DFT results

Crystal; Symmetry; System; Method; Remark; Result
hafnon (HfSiO4); -; Ag_i defect, in the lowest-energy configuration along its migration path; r²SCAN; "a rival form or path lies close; the supercell may bias an open shell's anisotropy; not checked against measurements"; "lowest eigenvalue of the elastic dipole tensor in charge state 0 (positive for lattice expansion) 13.9 eV; intermediate eigenvalue of the elastic dipole tensor in charge state 0 (positive for lattice expansion) 20.5 eV; P_1 in the 0 charge state (elastic dipole principal values ordered P_1 ≥ P_2 ≥ P_3, positive for dilatation of the crystal) 27.7 eV"
amorphous In-Ga mixed oxide with a molar In-to-Ga ratio of 1:1; -; "O atom (neighbours Ga at 1.83 Å (which has 4 O), Ga at 1.92 Å (4 O), Ga at 1.96 Å (3 O); 3.3 Å from the defect) at an O vacancy (charge 0; the missing O was bonded to 3 In and 1 Ga; nearest metals Ga at 1.6 Å, In at 2.1 Å, In at 2.6 Å, In at 2.6 Å and Ga at 3.6 Å)"; r2SCAN with a full core hole; "such values missed their lab check; a learned potential made the glass"; "O K-edge XAS onset shift vs. the same atom in the defect-free structure -0.41 eV; O K-edge absorption centroid shift relative to the same atom without the defect -0.02 eV"
C interstitial near the SiO2/4H-SiC(1-100) interface; -; 5.1 Å into the amorphous SiO2 from interface 2, bonded to 1 O + 1 Si at charge +2, bonded to 1 O + 2 Si at charge -2, Fermi level at the VBM of 4H-SiC, against graphite; r²SCAN; "one site in one model; includes a wider rearrangement of the stack; the defect moves or rebonds away from this site; not converged with the cell's size; not checked against measurements"; E_form(q = +2) 2.52 eV
ferroelectric NbLiO3; #161; Pd_i defect, at the chemical-potential limit giving the lowest formation energy, Δμ(Pd) = 0 eV (elemental reference); r2SCAN with HSE06 band edges; "a lower state may be missing; an unsure finite-size correction; the guest may have taken a host atom's site; not checked against measurements"; defect formation energy at the valence band maximum (q = +4) -8.22 eV